{"formula": "decomposition of chemisorbed or physisorbed CH2N to surface-bound HCN and H on Co/Si-terminated CoSi(100)", "xc": "r2SCAN+rVV10//rev-vdW-DF2", "remark": "the same calculation in rev-vdW-DF2 missed its lab check; the slab's lower magnetic state isn't used", "activation energy (E_a) relative to the adsorbed reactant state [eV]": 1.12}
{"formula": "S-decorated O vacancy near the interface of amorphous HfO2 on amorphous In2O3", "case": "within non-crystalline HfO2, 1.0 Å from interface no. 1", "xc": "HSE06 hybrid DFT", "remark": "one site in one model", "net magnetic moment (spin only) in charge state 0 [Bohr magnetons]": 0.00, "d(S–In), shortest bond of the S atom, q = 0 [Å]": 2.389, "intrinsic atomic orbital charge, S atom, q = 0 [e]": -0.46}